{"formula": "AlN (aluminum nitride)", "case": "Y(Al)–V(N) pair, charge -2, spin 1/2, about Cs symmetry, nucleus: N with 4 Al at 1.84 to 1.97 Å, 3.73 Å from the atom with the most spin, mean of 2 alike", "xc": "DFT-HSE06", "isotropic part of the nitrogen-14 hyperfine tensor [MHz]": 2.92, "dipolar hyperfine coupling T of ¹⁴N (A∥ = A_iso + 2T) [MHz]": 0.58, "¹⁴N nuclear quadrupole coupling constant [MHz]": -0.28, "asymmetry parameter η": 0.40, "integrated spin magnetization in the atom's Voronoi volume [electrons]": 0.008, "atomic s spin population ρ_s (PAW sphere) [electrons]": 0.001}